Simulation summary

amorphous SiC:H dielectric whose H atomic fraction is 42% (represented by Si₄₀C₄₄H₆₀), reaction Si-CH3 + HF → Si-F + CH4 of one molecule with one Si-CH3 bond, mean value for 3 representative bonds | r2SCAN+rVV10 (remark: this method missed its lab check on reaction energies; the glass is a bond-switching model) | ΔE_r (free gas + empty glass → reacted glass + free gaseous byproduct, < 0 if favorable): -1.70 eV